vanadium(IV) telluride (P6_3mc) by LDA+SOC => magnetic moment 0.2 μB/atom
Pt3Ni3Zn2 (Pmmm) by LDA => density of states N(E) averaged over approximately E_F ± 0.2 eV 1.084 states/eV per atom, spin polarisation near the Fermi level -9.44 %, largest atomic spin magnetic moment 0.401 μB
YZr2Au4Zn (R-3m) by MACE-MPA-0 (machine-learned potential) (remark: without LO-TO splitting) => highest phonon wavenumber at q = 0 (without LO–TO splitting) 173 cm-1
C9H10As2 (P2_1) by SCAN+rVV10 => hole conductivity effective mass (directional harmonic mean) 4.491 m_e
Sr4Zn2N2AsP (Pm) by PBEsol0 => calculated minimum vertical band gap 2.278 eV
Ta3Zr2CN4 (P3m1) by BEEF-vdW => enthalpy of formation -1.0 eV per atom
SmGd2AlN (P4/mmm) by GGA-PBEsol => volume 22 Å³ per atom
Ru3Si4 (C2/m), at the lattice parameters of Ni3Si4 by r²SCAN => density of states N(E) averaged over approximately E_F ± 0.2 eV 0.357 states/eV per atom
CrIBr2 (C2), AFM, alternating (100) planes by HSE => calculated bandgap 2.3 eV
Ba2CoNiSb2 (P-6m2) by GAM (remark: doubtful) => volume 30 Å³ per atom
ordered Zr2Te2.5S0.5 (C2/m), (010)-plane biaxial strain: +1.5% by r²SCAN => first-shell S bond distance (max.) 2.599 Å, lattice strain Δd/d_0 of the (010) planes -0.656 %
AGS (R-3m) by GW (G₀W₀@r2SCAN) => calculated bandgap 1.9 eV; vs lab value: AgGaS2 (chalcopyrite, I-42d): band gap 2.7 eV (298 K)
W3MoCu2Ga10 (P4/mmm), at the lattice parameters of W3MoCu2Al10 by r²SCAN => density of states N(E) averaged over approximately E_F ± 0.4 eV 0.180 states/eV per atom
chalcopyrite magnesium germanium diphosphide, (001)-plane biaxial strain: +2% by SCAN => hole conductivity effective mass (directional harmonic mean) 0.292 m_e, strain-induced change in total energy 4.394 meV atom⁻¹, ⟨σ_∥⟩ (tension positive) 1.555 GPa
TaAu (P4/mmm) by HSE12s => B_0 210 GPa
PbS2O8 (C2/m) by rev-vdW-DF2 => volume 14 Å³ per atom
CrIr7 (Fm-3m), +1.5% biaxial strain in the (111) plane by GGA-PBEsol => a-axis lattice constant 7.678 Å, volumetric mass density 20.52 g/cc, average nearest-neighbor distance 2.695 Å, smallest first-neighbour distance of chromium 2.695 Å, first-shell Cr bond distance (max.) 2.734 Å, lattice strain Δd/d_0 of the (111) planes -0.709 %
Pb2HgO2Cl2 (C2/m), +2.4% (010) biaxial strain, out-of-plane dimension fixed by HSE => calculated bandgap 3.4 eV
Pb5ZnS3Te3 (P3m1), at the lattice parameters of Pb5CdS3Te3 by r²SCAN => calculated minimum vertical band gap 1.123 eV
Ni2In-type strontium difluoride by HSE => optical absorption threshold at 10 per micron 9.749 eV, reflectivity at 589 nm 3.952 %, refractive index n (λ = 589 nm) 1.496, k at 589 nm 0.000, refractive index n (λ = 193 nm) 1.578, k at 193 nm 0.000; vs lab value: SrF2 (Fm-3m): refractive index 1.44
NaBaVF6 (P312), (0001)-plane biaxial strain: -1% by r²SCAN => magnetic moment 0.2 μB/atom
V2Al (I4/mmm) by PET-OMat-S (machine-learned potential) => enthalpy of formation -0.2 eV per atom
KRuO3 (P2_1/m) by SevenNet-0 (machine-learned potential) => B_0 50 GPa
MnCu14Al (P4/mmm) by SevenNet-l3i5 (machine-learned potential) => B_0 149 GPa